First-principles data

Crystal, Symmetry, Case, Method, Remark, Result
Al2Ga2PSb3, Amm2, -, MACE-MPA-0 (machine-learned potential), -, isotropic aggregate V_S 2.472 km/s; θ_D from elastic constants 272.3 K
Hf2Rh, Fd-3m, "Ti substituting for Hf (6-fold site), 1 in 16", PBEsol+DMFT, -, long-time d-shell moment in the paramagnet (maximum over sites) 0.151 Bohr magnetons; largest instantaneous d-electron local moment 1.565 Bohr magnetons
LaZn2As2, P-3m1, -, PBEsol, -, average volume per atom 21.3 Å³ per atom
ScRhNi2B, P4/mmm, "neutral Rh vacancy, 30-atom supercell", PBEsol, -, electronic density of states near the Fermi level (within about 0.4 eV) 0.458 states/eV per atom
SrPd4Si2, P4_2/mnm, "(001)-oriented surface, 3.8 Å thick film", PET-OMAD-S (machine-learned potential), -, surface energy per unit area 1.37 J/m^2
BaSrAl2, Cmcm, -, PBEsol, -, lowest zone-centre optic mode frequency (negative when imaginary) 56.01 cm^-1
ScZr2Ni2, P4/mbm, "(100)-oriented surface, 10.9 Å thick film", HSE12s, -, workfunction 3.83 eV
ZrTiO4, P21, "(001) surface, 15.3 Å film", WC, doubtful: it includes the strain energy of another functional's geometry, surface energy per unit area 2.48 J/m^2
CaRhGe2, C2/m, "neutral Ge-on-Rh antisite, 32-atom supercell, referenced to the pure elements", HSE06, doubtful: it includes the strain energy of another functional's geometry, E_f 1.29 eV
Ca3NiGa3, P-1, "Zr substituting for Ca (next to 6 Ga and 2 Ni), 1 in 12", HSE06, -, electronic density of states near the Fermi level (within about 0.4 eV) 0.463 states/eV per atom
NiAs-type IrSn, P63/mmc, -, SCAN+rVV10, -, electronic density of states near the Fermi level (within about 0.4 eV) 0.468 states/eV per atom
Ca2CoMoO6, I4/m, -, PBEsol, -, electronic density of states near the Fermi level (within about 0.4 eV) 0.377 states/eV per atom; largest single-site spin moment (m_max) 2.549 Bohr magnetons